{"compound": "Ru4IrGa5", "space_group": "P4/mmm", "method": "r2SCAN", "colour CIELAB (L*)": 66, "colour CIELAB (a*)": -3, "colour CIELAB (b*)": -9, "colour CIELAB (C*)": 10}
{"compound": "intermetallic PdIn", "space_group": "P213, no. 198", "method": "r2SCAN", "colour CIELAB (L*)": 82, "colour CIELAB (a*)": -2, "colour CIELAB (b*)": 9, "colour CIELAB (C*)": 9}
{"compound": "intermetallic CaPd3In2", "space_group": "P63/mmc, no. 194", "method": "r2SCAN", "colour CIELAB (L*)": 79, "colour CIELAB (a*)": 10, "colour CIELAB (b*)": 12, "colour CIELAB (C*)": 16}
{"compound": "intermetallic Ca4Zn2Ga", "space_group": "R-3m, no. 166", "method": "r2SCAN", "colour CIELAB (L*)": 82, "colour CIELAB (a*)": 3, "colour CIELAB (b*)": 4, "colour CIELAB (C*)": 5}